compound & symmetry & system & method & remark & result \\
\hline
hydrolytic cleavage of the tantalum–oxygen bond of the Ta2O5 model compound TaO(OH)2-OTaO(OH)2 by H3O⁺ in aqueous acid & - & with 2 extra water molecules treated explicitly, 1 mol L⁻¹ etchant, via hydrolysis & ωB97M-V/SMD//B3LYP-D4 & this method missed its lab check; the metal has fewer neighbors than in many solids, so may react far more easily than its film; the metal may hold too few waters; ωB97M-V's barriers on metals are below measured ones; forms with a further bridge, which can be much lower, were left out & Gibbs free energy barrier at 25 °C (largest rise from the reactants or any preceding minimum) 68.5 kJ mol⁻¹; log10 k (Eyring, per bond, k in s⁻¹, 25 °C, 1 M etchant) 0.8 \\
SiMe4 adsorbed on AlN(0001), with NH2 on three in four of the top Al atoms and NH3 on the rest & - & adsorbed without dissociation, 1.00/nm² & r2SCAN+rVV10 & not checked against measurements; the slab has an unscreened polarization field & adsorption energy E_ads (negative = exothermic) -0.35 eV \\
amorphous SiO2 with 4.1 OH per nm² & - & inhibitor layer of 1,3-diisopropylimidazol-2-ylidene (bound by IiPr + H* → C9H17N2*), 1.45 nm² cell & optB88-vdW//r2SCAN+rVV10 & r2SCAN+rVV10 missed its lab check on layers' densities and losses; one more molecule would fit; one patch of a glass that a learned potential made; the slab has a lower form & coverage at saturation, defined by site exhaustion or by further molecules gaining over 0.6 eV less than the first 0.7 molecules per nm² \\
Ta3N5 (tantalum(V) nitride) & Cmcm & B replacing N, 4c site, 4-fold coordinated by tantalum, average site–Ta distance 2.14 Å & HSE06 & an unsure finite-size correction & zero-phonon line for hole capture in charge state +5 1.32 eV; relaxation energy for hole capture in charge state +5 0.73 eV; mean phonon energy of the q → q + 1 hole-capture transition with q = +5 54 meV; lower-bound estimate of the Huang–Rhys parameter S for hole trapping in charge state +5 13.6; classical barrier for nonradiative hole capture in charge state +5 0.12 eV; peak emission energy Eem for hole capture at charge +5 (if radiative) 0.58 eV \\